1. ZrMo2O8 in P-3m1, (0001) surface: r2SCAN ionization energy 9.19 eV
2. MgNiO$_2$ in P4/mmm, (110) surface plane: r2SCAN ionization energy 4.57 eV
3. Sr$_2$TaN$_3$ in C2/c, (010) surface plane: r2SCAN ionization energy 2.45 eV
4. AgZn$_2$InS$_4$ in I$\bar{4}$2m, (102) surface plane: r2SCAN ionization energy 5.92 eV
5. SrPrInO$_4$ in P2$_1$2$_1$2$_1$, (001) surface plane: r2SCAN (remark: 4f levels left out) ionization energy 4.46 eV
6. beta-PbO in Pbcm, (100) surface: r2SCAN+rVV10 ionization energy 5.00 eV
7. Ba$_3$In$_2$O$_5$Te in P4/mmm, (001) surface plane: r2SCAN ionization energy 5.76 eV
8. La$_3$BiO$_6$ in R$\bar{3}$, (0001) surface plane: r2SCAN ionization energy 3.95 eV